Simulation summary

Crystal  Space group  Method  Result  lab value
C14H10IN  Cc  r2SCAN+rVV10  mean atomic volume 11.0 Å³/atom  -
Zn2Ag3Mg4  C2/m  DFT-r2SCAN  average Bader volume of Mg 6.4 Å3; average Bader volume of Ag 27.5 Å3; average Bader volume of Zn 25.2 Å3  -
GaAgCa4  P4/mmm  DFT-r2SCAN  ħω_p 4.19 eV; Fermi velocity v_F (rms) 5.13 ×10⁵ m/s; electrical resistivity times electron MFP 16.4 ×10⁻¹⁶ Ω m²; lowest plasma frequency ω_p 4.19 eV; largest principal plasma frequency 4.21 eV; resistivity–mean free path product along the best axis 16.4 ×10⁻¹⁶ Ω m²  -
Mg2As2O7·2H2O  P21/c  DFT-r2SCAN  number of 1s electrons per hydrogen atom in filled states 0.4; H 1s-band center vs. VBM (occupied states) -6.34 eV; number of 4s electrons per arsenic atom in filled states 0.5; As 4s-band center vs. VBM (occupied states) -8.25 eV; number of 4p electrons per arsenic atom in filled states 1.2; As 4p-band center vs. VBM (occupied states) -4.38 eV  -
Ba3Pd4As4  Pmmm  DFT-r2SCAN  lightness (L*) 66; redness (a*) -3; yellowness (b*) -1; C*_ab 3  -
cubic HfP2O7  Pa-3  DFT-HSE06  calculated E_g^dir 7.32 eV; calculated fundamental gap including spin–orbit effects 7.20 eV; calculated smallest same-k valence-to-conduction gap with SOC 7.27 eV  -
C16H16CuN2S4  P21/c  r2SCAN+rVV10 shifted to the HSE06 gap  calculated offset of the absorption onset above the band gap 1.18 eV; direct optical absorption onset E_onset at 10 μm⁻¹ 3.39 eV; 589 nm absorption coefficient due to k-conserving transitions 0.00 per μm; maximum theoretical PV efficiency for a 0.5-micrometer-thick absorber (direct absorption only) 2.1 %  -
Ga2IrSr  R-3m  DFT-r2SCAN  modulus of the gallium nuclear quadrupole coupling e²Qq/h 53.8 MHz; highest NQR transition frequency for Ga 26.9 MHz  -
rutile ZnF2  -  r2SCAN shifted to the HSE06 gap  n_o(589 nm) 1.50; refractive index for 589 nm light polarised parallel to the c-axis 1.52  refractive index = 1.495 (at 589 nm, in the basal plane), refractive index = 1.525 (at 589 nm, along c)
AlScLa2O  P4/mmm  DFT-r2SCAN  density of electronic states at ε_F 1.05 per eV per atom  -
melilite-type Be2Y2GeO7  -  DFT-r2SCAN  average Bader volume of Y 12.4 Å3; average Bader volume of Be 1.3 Å3; average Bader volume of Ge 7.1 Å3; average Bader volume of O 13.7 Å3  -
TiCu2BaS4  I222  DFT-r2SCAN  m_h* along c 0.41 m_e; hole mass along the b-axis 0.57 m_e; m_h* (∥ a) 1.6 m_e  -
ScTaVO6  P42nm  r2SCAN+U  V-projected spin moment magnitude from a calculation with spin-orbit coupling 0.82 μ_B; net spin moment with SOC 1.00 μB per formula unit  -
RhCd2Li3O6  C2/m  DFT-r2SCAN  4d-projected local density of states at the Fermi level per eV per cadmium atom 0.019; 4d-projected local density of states at the Fermi level per eV per rhodium atom 1.23; 2p-projected local density of states at the Fermi level per eV per oxygen atom 0.19  -
CoAg2SrF8  P1  r2SCAN+U  elastic modulus c11 78.1 GPa; elastic modulus c12 48.6 GPa; elastic modulus c13 51.6 GPa; elastic modulus c22 77.2 GPa; elastic modulus c23 48.6 GPa; elastic modulus c33 122 GPa  -
ordered Ta0.5Nb0.5Mo  P4/mmm  DFT-r2SCAN  mean atomic volume 16.6 Å³/atom  -
Ba4GaGe3  Pmm2  DFT-r2SCAN  calculated band gap 0.00 eV  -
IrCu2Ba2O6  R-3m  DFT-r2SCAN  magnetization M 0.00 μ_B/atom  -
InZrPd2  P63/mmc  DFT-r2SCAN  average QTAIM charge of Pd -1.05 e; average QTAIM charge of Zr 1.73 e; average QTAIM charge of In 0.36 e  -
PdCrAs  Pnma  DFT-r2SCAN  mean atomic volume 15.5 Å³/atom  -
TiFe6Al6  Immm  DFT-r2SCAN  ħω_p 2.83 eV; Fermi velocity v_F (rms) 3.43 ×10⁵ m/s; electrical resistivity times electron MFP 23.6 ×10⁻¹⁶ Ω m²; lowest plasma frequency ω_p 2.09 eV; largest principal plasma frequency 3.89 eV; resistivity–mean free path product along the best axis 13.3 ×10⁻¹⁶ Ω m²  -
PdCoAg2F6  P-1  r2SCAN+U shifted to the HSE06 gap  RI (long-wavelength limit) 1.87; high-frequency dielectric constant ε_∞ 3.52; refractive index at 589 nm 1.96; double refraction at long wavelengths 0.085; optical anisotropy Δn (589 nm) 0.131; Abbe value 11  -
LaMnAl11  C2/m  DFT-r2SCAN  resistivity × MFP, worst axis 24.7 ×10⁻¹⁶ Ω m²  -
CuLa2Ge3  Pmm2  DFT-r2SCAN  ħω_p 3.26 eV; Fermi velocity v_F (rms) 4.56 ×10⁵ m/s; electrical resistivity times electron MFP 22.5 ×10⁻¹⁶ Ω m²; lowest plasma frequency ω_p 2.92 eV; largest principal plasma frequency 3.77 eV; resistivity–mean free path product along the best axis 18.4 ×10⁻¹⁶ Ω m²  -